Relaxed structures from a DFT study of AsH3 adsorbed on bare GaN(10-10)

They can include metastable forms and reference structures, such as a clean host or a free molecule. Learned potentials proposed many of the starting structures, and made any amorphous part.

A slab (AsGa48H3N48), relaxed in r2SCAN+rVV10 with the first 48 atoms held:
100
Lattice="10.8451 0 0 -4.9375 9.0948 0 0 0 26" pbc="T T F"
N 8.517 0.959 5
N 0.464 2.475 5
N 3.256 3.991 5
N 6.048 5.507 5
N -2.005 7.022 5
N 0.787 8.538 5
Ga 1.319 0.9 5.248
Ga 4.111 2.416 5.248
Ga 6.903 3.932 5.249
Ga -1.15 5.448 5.248
Ga 1.642 6.963 5.248
Ga 4.434 8.479 5.248
Ga 6.825 0.746 5.797
Ga -1.228 2.262 5.797
Ga 1.564 3.777 5.797
Ga 4.356 5.293 5.797
Ga -3.697 6.809 5.797
Ga -0.904 8.325 5.797
N 3.105 0.939 5.881
N 5.897 2.455 5.882
N -2.155 3.97 5.882
N 0.637 5.486 5.881
N 3.429 7.002 5.881
N -4.624 8.518 5.881
N 7.118 0.207 7.729
N -0.935 1.723 7.729
N 1.857 3.238 7.729
N 4.649 4.754 7.729
N -3.404 6.27 7.729
N -0.612 7.786 7.729
Ga -0.011 0.02 7.779
Ga 2.781 1.536 7.779
Ga 5.574 3.052 7.779
Ga -2.48 4.567 7.779
Ga 0.313 6.083 7.779
Ga 3.105 7.599 7.779
N 1.699 0.199 8.649
Ga 8.215 1.515 8.622
N 4.491 1.715 8.649
Ga 0.163 3.03 8.622
N 7.283 3.232 8.65
Ga 2.955 4.546 8.622
N -0.769 4.747 8.649
Ga 5.747 6.062 8.622
N 2.023 6.262 8.649
Ga -2.306 7.577 8.622
N 4.815 7.778 8.649
Ga 0.486 9.093 8.622
Ga 1.395 0.76 10.503
N 8.521 0.962 10.481
Ga 4.187 2.277 10.506
N 0.466 2.472 10.476
Ga 6.983 3.787 10.511
N 3.251 3.989 10.481
Ga -1.071 5.302 10.509
N 6.05 5.503 10.479
Ga 1.72 6.817 10.51
N -2.003 7.019 10.479
Ga 4.51 8.34 10.506
N 0.79 8.534 10.479
Ga 6.809 0.779 11.341
Ga 4.337 5.324 11.341
Ga -3.712 6.837 11.344
Ga -0.919 8.353 11.344
N 3.092 0.96 11.398
Ga -1.236 2.302 11.363
N 5.881 2.479 11.404
Ga 1.534 3.806 11.363
N -2.17 3.999 11.402
N 0.621 5.514 11.402
N 3.417 7.029 11.404
N -4.635 8.541 11.398
N 7.127 0.18 13.241
N -0.921 1.706 13.235
N 1.863 3.217 13.234
N 4.666 4.732 13.241
N -3.386 6.248 13.245
N -0.603 7.759 13.245
Ga 2.798 1.519 13.309
Ga 5.59 3.023 13.336
Ga -2.441 4.535 13.338
Ga 0.319 6.033 13.338
Ga 3.119 7.569 13.336
Ga 5.902 9.092 13.309
Ga 5.34 0.145 13.866
Ga 8.139 1.662 13.853
Ga 2.872 4.691 13.853
Ga 5.669 6.212 13.866
Ga -2.389 7.73 13.866
Ga 0.109 3.13 14.047
N 1.69 0.216 14.141
N 4.483 1.719 14.141
N 7.285 3.235 14.132
N 2.019 6.264 14.133
N 4.816 7.788 14.142
N -0.767 4.742 14.151
As 0.721 2.013 16.318
H 0.148 0.668 16.638
H 2.162 1.768 16.64
H 0.325 2.736 17.587

A slab (AsGa48H3N48), relaxed in r2SCAN+rVV10 with the first 48 atoms held:
100
Lattice="10.8451 0 0 -4.9375 9.0948 0 0 0 26" pbc="T T F"
N 8.517 0.959 5
N 0.464 2.475 5
N 3.256 3.991 5
N 6.048 5.507 5
N -2.005 7.022 5
N 0.787 8.538 5
Ga 1.319 0.9 5.248
Ga 4.111 2.416 5.248
Ga 6.903 3.932 5.249
Ga -1.15 5.448 5.248
Ga 1.642 6.963 5.248
Ga 4.434 8.479 5.248
Ga 6.825 0.746 5.797
Ga -1.228 2.262 5.797
Ga 1.564 3.777 5.797
Ga 4.356 5.293 5.797
Ga -3.697 6.809 5.797
Ga -0.904 8.325 5.797
N 3.105 0.939 5.881
N 5.897 2.455 5.882
N -2.155 3.97 5.882
N 0.637 5.486 5.881
N 3.429 7.002 5.881
N -4.624 8.518 5.881
N 7.118 0.207 7.729
N -0.935 1.723 7.729
N 1.857 3.238 7.729
N 4.649 4.754 7.729
N -3.404 6.27 7.729
N -0.612 7.786 7.729
Ga -0.011 0.02 7.779
Ga 2.781 1.536 7.779
Ga 5.574 3.052 7.779
Ga -2.48 4.567 7.779
Ga 0.313 6.083 7.779
Ga 3.105 7.599 7.779
N 1.699 0.199 8.649
Ga 8.215 1.515 8.622
N 4.491 1.715 8.649
Ga 0.163 3.03 8.622
N 7.283 3.232 8.65
Ga 2.955 4.546 8.622
N -0.769 4.747 8.649
Ga 5.747 6.062 8.622
N 2.023 6.262 8.649
Ga -2.306 7.577 8.622
N 4.815 7.778 8.649
Ga 0.486 9.093 8.622
Ga 1.398 0.755 10.509
N 8.518 0.955 10.479
Ga 4.189 2.27 10.51
N 0.466 2.472 10.479
Ga 6.978 3.793 10.507
N 3.259 3.987 10.479
Ga -1.074 5.307 10.504
N 6.053 5.51 10.481
Ga 1.718 6.824 10.506
N -2.003 7.019 10.476
Ga 4.514 8.334 10.51
N 0.782 8.536 10.481
Ga 6.806 0.777 11.341
Ga -1.243 2.29 11.344
Ga 1.549 3.806 11.344
Ga 4.341 5.327 11.342
N 3.09 0.967 11.402
N 5.886 2.482 11.404
N -2.166 3.994 11.398
N 0.623 5.508 11.398
Ga -3.704 6.85 11.363
N 3.412 7.027 11.404
Ga -0.934 8.354 11.363
N -4.639 8.546 11.402
N 7.135 0.185 13.24
N -0.917 1.701 13.245
N 1.866 3.212 13.245
N 4.658 4.728 13.241
N -3.39 6.253 13.235
N -0.605 7.765 13.234
Ga 2.787 1.486 13.337
Ga 5.588 3.022 13.336
Ga 8.371 4.545 13.309
Ga 0.329 6.066 13.309
Ga 3.122 7.57 13.336
Ga -4.91 9.082 13.337
Ga 5.341 0.143 13.853
Ga 8.138 1.664 13.865
Ga 0.08 3.183 13.866
Ga 2.872 4.693 13.866
Ga 5.67 6.21 13.853
Ga -2.36 7.677 14.046
N 4.488 1.716 14.132
N 7.285 3.24 14.141
N -0.778 4.764 14.142
N 2.014 6.266 14.141
N 4.815 7.782 14.132
N 1.702 0.195 14.151
As -1.747 6.562 16.318
H -2.321 5.22 16.646
H -0.305 6.312 16.631
H -2.134 7.29 17.588
